Computed values

compound, space group, case, functional, remark, net spin magnetization summed over all Al sites [electrons], net spin magnetization summed over all F sites [electrons], net spin magnetization summed over all O sites [electrons]
alpha-aluminium oxide, "R-3c, no. 167", "fluorine–fluorine complex (F_O–F_O), charge state +1, total spin 1/2, approximate point group C2", r2SCAN on HSE06 geometries, this charge is never the stable one, 0.50, 0.25, 0.25